According to PBEsol, Ir substituting for Al at the asymmetric 52.2° grain boundary (3 -4 0)/(2 -11 10) (Σ75) in CsCl-type IrAl (lowest arrangement found, 1.49 antisite atoms per nm²) (remark: not checked against measurements; a lower structure may exist) has a segregation energy from a substitutional site in bulk IrAl (negative if bound) (mean per antisite atom) of -2.01 eV.